DFT results

Q: What does SCAN+rVV10 give for Cd substituting for Zn in YIrZn (space group P31m) (1 in 9)?
A: The density of states within about 0.4 eV of the Fermi energy is 0.432 states/eV per atom.

Task: estimate the DFT-PBEsol result for a neutral Mg vacancy (next to 4 Au, 2 Mg and 8 Zn) in Mg2AuZn3 (space group Fmmm) (36-atom cell).
Answer: density of states within about 0.4 eV of the Fermi energy 0.295 states/eV per atom

Task: estimate the DFT-r2SCAN result for the (001) surface of LaSc2Ga4 (space group Immm, #71) (slab thickness = 8.8 Å).
Answer: average nearest-neighbor distance 2.723 Å, slab thickness between the outermost nuclei 6.324 Å and shortest interatomic contact 2.551 Å

Task: estimate the OFR2 result for a neutral Sb-on-In antisite in Au2AgInSb (space group P3m1) (30-atom cell).
Answer: density of states within about 0.4 eV of the Fermi energy 0.394 states/eV per atom

Q: What does DFT-HSE06 give for the (010) surface of Sr2GeO4 (space group Fddd, #70) (slab thickness = 7.8 Å)?
A: The ionization potential is 6.35 eV.

Q: What does HISS give for the (11-20) surface of AlBAs2 (space group R3m, #160) (slab thickness = 7.3 Å) (remark: doubtful: it includes the strain energy of another functional's geometry)?
A: The E_surf is 0.70 J/m^2.

Task: estimate the MS-PBEl result for tungsten on the gallium site (W_{Ga}) in L12 Fe3Ga (space group Pm-3m, #221) (site fraction 1/8) (remark: doubtful: it includes the strain energy of another functional's geometry).
Answer: energy of substitution 2.11 eV

Q: What does r2SCAN+SOC give for neutral carbon at an interstitial site (C_{i}) in LaAuAs (space group P3m1, #156) (27-atom supercell)?
A: The density of states within about 0.4 eV of the Fermi energy is 0.399 states/eV per atom.